Formula	Space group	Case	Functional	Remark	Result
Ta2Cu3O8	#2	(001) surface plane	r²SCAN+U+rVV10	-	surface energy 1.1 J/m²
Zr2ON2	#61	-	r2SCAN	-	calculated least direct gap 2.22 eV
V2WC3	Immm	(130) surface	r2SCAN	-	surface energy 1.3 J/m²
BeCu2SiTe4	#31	hydrogen interstitial defect	r²SCAN+rVV10, against HSE06's band edges	-	defect's donor level, below the conduction-band bottom 0.85 eV; formation energy of interstitial H⁺ at the valence-band top 1.79 eV
TaW2Mo	Pmma	(112) surface	r2SCAN	-	work function 4.7 eV
V2SrO5	#59	(011) surface plane	r2SCAN	-	ionization energy 3.9 eV
Al3Be2Mg2Cu2LiS10	#4	-	r²SCAN, without spin-orbit coupling, over all directions	-	electron effective mass 0.41 electron masses
Cd7Mg16Bi2Te23	#1	-	HSEsol	-	calculated band gap 1.4 eV
Ni3Hf3As4	#220	-	HSE06	-	calculated least direct gap 1.39 eV
Li2SiSe2S	#36	-	r2SCAN	-	bulk modulus 35 GPa
InIrOsSc4Ba	#63	spin polarization neglected	r²SCAN+rVV10	-	formation energy -0.6 eV per atom
Mg3Ga3N5	R3m	(10-14) surface	r2SCAN	may be polar	surface energy 1.9 J/m²